Simulation summary

Within r2SCAN, an O atom (bonded to 1 In, 1 Ga and 2 Zn; 3.39 Å from the defect) at an O vacancy holding one H (charge +1; as H on metal; the missing O was bonded to 1 In, 1 Ga and 1 Zn; nearest metals Ga at 1.7 Å, Zn at 2.1 Å, In at 2.3 Å, Zn at 2.8 Å and Zn at 3.0 Å) in amorphous InGaZnO4 (remark: not checked against measurements; a learned potential made the glass; without the cell's charged background, about 0.2 eV higher per unit of positive charge; with the core hole its sign may differ) is found to have an initial-state O 1s binding-energy shift (relative to its element's mean in the defect-free film) of 0.38 eV and an initial-state O 1s binding-energy shift (relative to the same atom without the defect) of 0.12 eV.